DFT results

formula & space group & case & theory & remark & result \\
\hline
Ru$_{2}$GeSi & P2$_{1}$ & (001) surface, 4.8 Å film & DFT-PBE & - & surface energy 2.0 J m⁻² \\
AlSc$_{3}$N$_{4}$ & Pm$\bar{3}$m & V$_\text{N}^{0}$ defect (next to 6 Sc), 32-atom cell, from the pure elements & optB88-vdW & doubtful: it includes the strain energy of another functional's geometry & defect formation enthalpy ΔH$_{f}$ 4.9 eV \\